Computed values

When B1 La2 Pd6 (space group R-3m, rhombohedral) is calculated with OFR2, the density of states within about 0.4 eV of the Fermi level is 0.315 states/eV per atom. We ran GGA-PBEsol on a Vac<sub>Hf</sub><sup>×</sup> center in Al1 Fe2 Hf1 (space group P4/mmm, tetragonal) (32-atom simulation cell) and found that its density of states within about 0.4 eV of the Fermi level is 0.912 states/eV per atom, its spin polarisation near the Fermi level is -43.90 %, its net spin moment of the cell is 11.16 μB and its largest spin moment on one atom is 1.459 μB. When the (11-20) face of Al1 Ru4 Ta2 Ti1 (space group R-3m, rhombohedral) (8.7 Å thin film) is calculated with WC (remark: doubtful: it includes the strain energy of another functional's geometry), the surface energy is 2.80 J/m². When a Vac<sub>K</sub><sup>×</sup> center (13-fold site) in K2 Na2 S1 Se1 (space group P4mm, tetragonal) (24-atom simulation cell) is calculated with r²SCAN, the net spin moment of the cell is 1 μB and the largest spin moment on one atom is 0.159 μB. When a H<sub>i</sub><sup>×</sup> center in As3 Ge3 La10 (space group P31m, trigonal) (48-atom simulation cell) is calculated with GGA-PBEsol, the density of states within about 0.4 eV of the Fermi level is 0.959 states/eV per atom. We ran GGA-PBEsol on CoPt2Ni (space group Pmm2) and found that its net moment is 0.81 μB per atom. When a Vac<sub>Ge</sub><sup>×</sup> center in Ag1 Al3 Ge2 La3 (space group P31m, trigonal) (27-atom simulation cell) is calculated with r²SCAN, the largest shift of a host atom is 0.122 Å. We ran v2-sregTM on a C<sub>O</sub> center (4-fold site) in high-pressure clinoenstatite (magnesium metasilicate) (space group C2/c, monoclinic) (C doping level: 8.33%) and found that its net spin moment of the cell is 2.006 μB and its largest spin moment on one atom is 0.796 μB. When a Bi<sub>Te</sub><sup>×</sup> center in As2 Bi1 La4 Te1 (space group P2/m, monoclinic) (32-atom simulation cell) is calculated with BEEF-vdW, the density of states within about 0.4 eV of the Fermi level is 0.353 states/eV per atom. We ran rev-vdW-DF2 on an I<sub>Te</sub> center (site 3 of 4) in Mo2 Nb1 Se2 Te4 (space group P3m1, trigonal) (1 out of 16) (remark: doubtful: the cells may differ in a second way, such as a distortion that only some of them made, so their differences needn't come from the stated change) and found that its density of states within about 0.4 eV of the Fermi level is 0.426 states/eV per atom. When ZnFePO5 (space group P-1) is calculated with AM05, the calculated gap between filled and empty levels is 0.000 eV. When Ba2 Pd1 Sr1 (space group Immm, orthorhombic) is calculated with r²SCAN+SOC (remark: doubtful), the mean Fermi velocity is 2.891 10⁵ m/s.